Compound	Space group	Method	Result
orthorhombic potassium thallium selenide (KTlSe3)	Cmc21	r2SCAN+rVV10	energy above hull 22 meV/atom; cohesive energy 2.90 eV/atom; density 5.48 g/cm³; formation energy with spin-orbit coupling -0.597 eV/atom
Ca2Pt4Ga3Bi	P-4m2	DFT-r2SCAN	resistivity times mean free path along worst axis 33.1 ×10⁻¹⁶ Ω m²
orthorhombic Nb-V-Ni compound NbVNi	Amm2	DFT-r2SCAN	mean Bader basin volume (Nb) 15.6 Å³; mean Bader basin volume (V) 11.9 Å³; mean Bader basin volume (Ni) 14.0 Å³
monoclinic Ca-Mg-Bi compound Ca2MgBi2	P21/c	r2SCAN+rVV10	bulk modulus 35 GPa